Sr₂BN₂F (No. 62), beryllium on the boron site (Be_B) | r2SCAN with HSE06 band edges | zero-phonon line for electron capture in charge state 0 2.71 eV | Franck–Condon relaxation energy on electron trapping by the 0 charge state 0.69 eV | avg. phonon energy (e⁻ capture at q = 0) 55 meV | Huang–Rhys factor (lower bound) for electron capture in the 0 charge state 12.6 | classical barrier height Eb for radiationless electron capture at defect charge 0 1.48 eV | PL peak position for radiative electron capture by the 0 charge state 2.02 eV
Sr2YbReO6 (Fm-3m), (311) surface, ending in Yb over O | DFT-r2SCAN | vacuum work function 1.94 eV
SrBi₂Te₄ (0001) surface (No. 166), top layer Te, then Bi | r2SCAN+rVV10 | E_cleav 18.5 meV/Å^2 | mean in-plane tensile surface stress 0.2 N/m
La₃Mo₄O₁₆F (No. 2), hydrogen interstitial defect (Hᵢ) | r2SCAN with HSE06 band edges | number of singly occupied orbitals in the +1 charge state 0.00 | number of singly occupied orbitals in the 0 charge state 1 | number of singly occupied orbitals in the -1 charge state 0.00
BaSrCu2O4 (Amm2), (110) surface, ending in BaSrCu2O4 over BaSrCu2O4 | DFT-r2SCAN | E_surf 0.64 J m-2
1T-titanium disulfide (No. 164), nitrogen on the sulfur site (N_S), at the defect's most favorable μ limit | r2SCAN+rVV10 with HSE06 band edges | defect formation energy E^f for a mid-gap Fermi level 1.10 eV
CaZnOS (calcium zinc oxysulfide) (No. 186), europium on the calcium site (Eu_Ca) | r2SCAN with HSE06 band edges | PL FWHM (300 K, electron capture, initial charge +1) 0.48 eV
MnP-type ruthenium arsenide (100) surface, top layer a half layer of Ru, then As | DFT-r2SCAN | vacuum work function 3.65 eV